- calcium orthostannate in Pbam, Mo dopant on a Ca site (Mo_{Ca}), 1-in-8 replacement: r²SCAN (remark: doubtful: the moment doesn't fit the electron count, so bands are partly filled on this k-mesh) calculated largest gap near EF 1.927 eV, calculated energy separation between the highest filled and lowest empty states 0.000 eV [experimental value: undoped Ca2SnO4 (Pbam): band gap 5.05 eV]
- NbCo3Al2 in P4/mmm, (110) surface plane, 7.8 Å thick film: LDA (remark: doubtful: it includes the strain energy of another functional's geometry) surface energy per unit area 2.74 J/m2
- Ni5Cu4 in I4/mmm: r²SCAN mean density of states in a window of roughly ±0.4 eV centred on EF 0.953 states/eV per atom, spin polarisation near the Fermi level -61.20 %, maximum local spin moment 0.583 μ_B
- Ba7Tl12Zn2S14 in P1, middle pair: HISS calculated largest gap near EF 1.639 eV, calculated energy separation between the highest filled and lowest empty states 1.639 eV
- In3Al3P2As4 in C222: mBEEF (remark: doubtful: it includes the strain energy of another functional's geometry) E_form -0.50 eV/atom
- ordered In0.5Al0.5P0.25Sb0.75 in Cmm2: TASK CBM effective mass 0.18 m_e
- MnPt3 in P6_3/mmc, Cr dopant on a Mn site (Cr_{Mn}), Cr doping level: 25%: PBEsol mean density of states in a window of roughly ±0.4 eV centred on EF 1.091 states/eV per atom, spin polarisation near the Fermi level 37.72 %, net spin magnetisation per cell 14.5 μ_B, maximum local spin moment 3.712 μ_B
- PtNb2Te6 in C2/m, two-dimensional (2D) nanosheet, 2L: vdW-DF-C09 mean density of states in a window of roughly ±0.2 eV centred on EF 0.265 states/eV per atom
- AgCd2AlO4 in I-42m, Bi dopant on a Cd site (Bi_{Cd}), 1-in-8 replacement: r²SCAN cell length a 5.138 angstrom, c-axis length 8.870 angstrom, average nearest-neighbor distance at the 4-coordinate dopant site 2.243 angstrom, relative change in mean atomic volume 2.198 %
- Co3Pt4Cu in P4/mmm: HSE06 (remark: doubtful: the cells may be in different spin or electronic states, so their differences needn't come from the stated change) mean density of states in a window of roughly ±0.2 eV centred on EF 0.432 states/eV per atom, spin polarisation near the Fermi level -44.72 %, maximum local spin moment 2.405 μ_B
- Si3GeC6 in Cm: MACE-MPA-0 (machine-learned potential) speed of sound (longitudinal, polycrystalline) 9.422 km/s, isotropic aggregate VS 5.559 km/s, Debye temperature ΘD from the average sound velocity 848.8 K
- Ta2NbWC3 in R3m, (11-20) surface, 7.7 Å film: HSE06 workfunction 3.96 eV
- Pb6SeTe5 in Pmmm, neutral Pb vacancy (site 2 of 4), 24-atom cell, from the pure elements: r²SCAN formation energy 2.30 eV
- Rb2TcBr2I4 in C2/m, (001) surface plane, 6.3 Å thick film: HSE06 (remark: doubtful: a label or description may not fit the structure that was computed) workfunction 5.65 eV
- LaAuZn2Ge in I4mm, Pt dopant on an Au site (Pt_{Au}), 1-in-5 replacement: HSE06 substitutional energy -0.86 eV
- Ti6IrCo in I4/mmm: PET-OMat-S (machine-learned potential) cell volume per atom 15.6 Å^3/atom
- Mg3NbFe8 in Cm: HSEsol mean density of states in a window of roughly ±0.4 eV centred on EF 0.513 states/eV per atom, spin polarisation near the Fermi level -34.88 %, maximum local spin moment 2.969 μ_B
- PtPd2Te3Se3 in P3m1, (11-20) surface, 7.8 Å film: PBEsol surface energy per unit area 0.86 J/m2
- ThRh4B4 in P42/nmc, Ba substituting for Th, 1 in 4: MACE-MPA-0 (machine-learned potential) substitutional energy 2.73 eV
- hexagonal pentaniobium trisilicide, Bi dopant on a Si site (Bi_{Si}), Bi doping level: 16.7%: BLYP (remark: doubtful: the average over energy may be far from the value at the Fermi level itself, and can even change the other way) mean density of states in a window of roughly ±0.4 eV centred on EF 0.603 states/eV per atom
- V2MnPd6 in C2/m, (100) surface plane, 8.1 Å thick film: r²SCAN magnetic moment per atom 1.00 μB/atom
- MgPtAs in F-43m: r²SCAN mean density of states in a window of roughly ±0.2 eV centred on EF 0.412 states/eV per atom, Fermi-surface average of vF 7.394 10⁵ m/s
- Ti2SnN, (11-20)-oriented film, thickness ≈ 8 Å, indices referred to the ordered cell, Pb substituted for the outermost Sn: vdW-DF-cx mean density of states in a window of roughly ±0.2 eV centred on EF 0.629 states/eV per atom
- Ni2Se3 in R-3c, (10-11) surface plane, 7.5 Å thick film: AM05 workfunction 5.05 eV